Computed values

| Crystal | Space group | System | Functional | Ionisation potential from a semi-local functional [eV] | EA (semi-local DFT) [eV] |
|---|---|---|---|---|---|
| chalcopyrite CuBSe2 | I-42d | (110) surface | r2SCAN+rVV10 | 4.90 | 3.25 |